{"formula": "amorphous HfO2 with 6.7 OH per nm²", "case": "gain peak (mostly the O-H stretch of weakly hydrogen-bonded OH bonded to two Hf; the lower in wavenumber of 2 such) in the infrared difference spectrum (after less before, reacting groups only, field normal to the surface, 20 cm-1 line width) of the step O-H* + HfCl4 → O-HfCl3* + HCl, 1.2 nm² cell", "xc": "r²SCAN+rVV10", "remark": "not checked against measurements; one small patch, and a learned potential made the glass; the product may have lower forms", "infrared intensity gained (per cell, as that of one line of the same height) [km/mol]": 69}
{"formula": "(101) surface of α-cristobalite SiO₂ with 4.9 Q³ silanols/nm²", "case": "gain peak (mostly the O-H stretch of weakly hydrogen-bonded OH bonded to Si) in the infrared difference spectrum (after less before, reacting groups only, field normal to the surface, 20 cm-1 line width) of the step O-SiMe3* + Si2Cl6 → O-Si(SiCl3)Cl2* + SiMe3Cl (earlier: SiMe3(NMe2) binds at O-H and loses NMe2 as HNMe2; SiCl3 = trichlorosilyl), 1.6 nm² supercell", "xc": "r²SCAN+rVV10", "remark": "not checked against measurements; the product may have lower forms", "infrared intensity gained (per cell, as that of one line of the same height) [km/mol]": 89}
{"formula": "β-Si3N4(0001) with 6.0 NH2 and 6.0 NH per nm²", "case": "gain peak (mostly the antisymmetric N-H stretch of hydrogen-bonded NH2 bonded to Si) in the infrared difference spectrum (after less before, reacting groups only, field normal to the surface, 20 cm-1 line width) of the step Ru(dmbd)(CO)3 → Ru(dmbd)(CO)2* + CO (dmbd = 2,3-dimethylbutadiene), 1.5 nm² cell", "xc": "r²SCAN+rVV10", "remark": "not checked against measurements; the product may have lower forms", "infrared intensity gained (per cell, as that of one line of the same height) [km/mol]": 53}
{"formula": "adsorbate-free Al(111)", "case": "gain peak (mostly the symmetric C-H stretch of CH3 bonded to Si) in the infrared difference spectrum (after less before, reacting groups only, field normal to the surface, 20 cm-1 line width) of the step SiMe3* → SiMe2* + Me* (earlier: SiMe3(NMe2) dissociates at its bond to NMe2), 1.1 nm² supercell", "xc": "r²SCAN+rVV10", "remark": "not checked against measurements; the product may have lower forms", "infrared intensity gained (per cell, as that of one line of the same height) [km/mol]": 21}
{"formula": "adsorbate-free Ir(111)", "case": "gain peak (mostly the symmetric C-H stretch of CH3 bonded to C) in the infrared difference spectrum (after less before, reacting groups only, field normal to the surface, 20 cm-1 line width) of the step ZnEt* → Zn* + Et* (earlier: ZnEt2 dissociates at its bond to Et), 1.0 nm² supercell", "xc": "r²SCAN+rVV10", "remark": "not checked against measurements; noisy force constants; the product may have lower forms", "infrared intensity gained (per cell, as that of one line of the same height) [km/mol]": 2.8}
{"formula": "clean 2×1-reconstructed Si(001) surface", "case": "gain peak (mostly the Si-H stretch of SiH bonded to three Si) in the infrared difference spectrum (after less before, reacting groups only, field normal to the surface, 20 cm-1 line width) of the step SnH4(g) → SnH3* + H* (at the two atoms of one dimer (bare Si and bare Si)), 2.4 nm² supercell", "xc": "r²SCAN+rVV10", "remark": "not checked against measurements; the product may have lower forms", "infrared intensity gained (per cell, as that of one line of the same height) [km/mol]": 10}
{"formula": "clean 2×1-reconstructed Ge(001) surface", "case": "gain peak (mostly the Ge-H stretch of GeH bonded to three Ge) in the infrared difference spectrum (after less before, reacting groups only, field normal to the surface, 20 cm-1 line width) of the step SiH2Cl2(g) → SiHCl2* + H* (at the two atoms of one dimer (bare Ge and bare Ge)), 2.6 nm² supercell", "xc": "r²SCAN+rVV10", "remark": "not checked against measurements; the product may have lower forms", "infrared intensity gained (per cell, as that of one line of the same height) [km/mol]": 18}
{"formula": "GaAs(110), with one OH on each top Ga and one H on each top As", "case": "gain peak (mostly the O-H stretch of weakly hydrogen-bonded OH bonded to Ga) in the infrared difference spectrum (after less before, reacting groups only, field normal to the surface, 20 cm-1 line width) of the step O-H* + SiMe3(NMe2) → O-SiMe3* + HNMe2, 1.4 nm² cell", "xc": "r²SCAN+rVV10", "remark": "not checked against measurements; the product may have lower forms", "infrared intensity gained (per cell, as that of one line of the same height) [km/mol]": 9.6}
{"formula": "AlN(10-10), with one OH on each top Al and one H on each top N", "case": "gain peak (mostly the N-H stretch of weakly hydrogen-bonded NH bonded to three Al; the higher in wavenumber of 2 such) in the infrared difference spectrum (after less before, reacting groups only, field normal to the surface, 20 cm-1 line width) of the step O-H* + MoO2Cl2 → O-MoO2Cl* + HCl, 0.9 nm² cell", "xc": "r²SCAN+rVV10", "remark": "not checked against measurements; the product may have lower forms", "infrared intensity gained (per cell, as that of one line of the same height) [km/mol]": 36}
{"formula": "hydroxylated m-ZrO₂(001) (7.5 μ-OH per nm²)", "case": "gain peak (mostly the symmetric C-H stretch of CH3 bonded to Si) in the infrared difference spectrum (after less before, reacting groups only, field normal to the surface, 20 cm-1 line width) of the step O-H* + SiMe3(NMe2) → O-SiMe3* + HNMe2, 1.1 nm² supercell", "xc": "r²SCAN+rVV10", "remark": "not checked against measurements; the product may have lower forms", "infrared intensity gained (per cell, as that of one line of the same height) [km/mol]": 1.3}
{"formula": "p(2×2)-O on Ru(0001) at a quarter monolayer in hcp hollows", "case": "gain peak (mostly the symmetric C-H stretch of CH3 bonded to Pt) in the infrared difference spectrum (after less before, reacting groups only, field normal to the surface, 20 cm-1 line width) of the step Pt(MeCp)Me3 → C9H15Pt* + H* (Pt(MeCp)Me3 dissociates at a C-H bond of the ring's methyl), 1.0 nm² supercell", "xc": "r²SCAN+rVV10", "remark": "not checked against measurements; the product may have lower forms", "infrared intensity gained (per cell, as that of one line of the same height) [km/mol]": 27}